Ag₂Zn₈Al intermetallic in No. 12 was studied in r²SCAN, where its reflectance at 450 nm equals 78 %, its reflectance at 550 nm equals 83 %, its reflectance at 633 nm equals 86 % and its reflectance at 650 nm equals 87 %.